Task: estimate the DFT-PBEsol result for L12 YAl3 in Pm-3m, cubic.
Answer: calculated density 3.748 g/cc, average distance from each atom to its closest neighbor 2.985 Å, length of lattice vector a 4.222 Å and average of the 12 shortest interatomic distances from the Y site 2.985 Å
As measured, YAl3 (hexagonal, high-temperature) has a density of 3.6 g/cm³.

Task: estimate the DFT-PBEsol result for normal spinel Mg2SnO4 (at 2.5 GPa) (remark: without LO-TO splitting).
Answer: highest-frequency Γ mode without LO–TO splitting 714 cm⁻¹

Task: estimate the SevenNet-0 (machine-learned potential) result for Pb2SnSe3 in P-3m1, trigonal.
Answer: elastic tensor component C44 32.27 GPa, Poisson's ratio νH in the Hill approximation 0.310, longitudinal sound speed in the polycrystalline material 3.032 km/s, vt (polycrystal) 1.592 km/s and Debye temperature from elastic constants 171.9 K

Task: estimate the DFT-r2SCAN result for Pb3CdTe4 in Imma.
Answer: calculated band gap 0.30 eV

Task: estimate the DFT-HSE06 result for MnS in I-4m2 (+2% biaxial strain in the (001) plane, other dimensions held).
Answer: calculated band gap 3.45 eV

Q: What does rVV10 give for AuAlO2 in P4/mmm, tetragonal?
A: The average electron speed at the Fermi level is 1.924 10⁵ m/s.

Q: What does DFT-r2SCAN give for LuGe2 in Cmmm (+2% biaxial strain in the (100) plane)?
A: The length of lattice vector a is 3.826 Å, the lattice parameter b is 16.06 Å, the unit cell dimension c is 4.022 Å, the calculated density is 8.606 g/cc, the average distance from each atom to its closest neighbor is 2.740 Å and the shortest Ge–neighbor distance in the first coordination shell is 2.510 Å.

Q: What does DFT-PBEsol give for Pt3N in P6_322, hexagonal?
A: The DOS near EF (about ±0.2 eV) is 0.436 states/eV per atom, the modulus of rigidity (Hill average) is 27.74 GPa, the VRH Young's modulus is 80.39 GPa, the elastic tensor component C11 is 288.1 GPa, the elastic tensor component C12 is 247.8 GPa and the elastic tensor component C13 is 247.3 GPa.

Task: estimate the DFT-PBEsol result for W2C in P-31m (-2.25% biaxial strain in the (0001) plane).
Answer: DOS near EF (about ±0.2 eV) 0.599 states/eV per atom, energy relative to the unstrained structure 19.73 meV/atom and avg. in-plane stress (+ = tension) -10.82 GPa

Task: estimate the rigid-ion Morse (force field) result for GeTiO4 in P6_3mc, hexagonal.
Answer: mean atomic volume 22.0 A^3/atom

Q: What does PBE+D3(BJ) give for Bi2SbSe3 in P3m1?
A: The mean atomic volume is 28.4 A^3/atom.

Q: What does LAK give for PbSiGe2 in Pmm2, orthorhombic (+4.5% uniaxial strain along [100]) (remark: doubtful)?
A: The DOS near EF (about ±0.2 eV) is 0.054 states/eV per atom.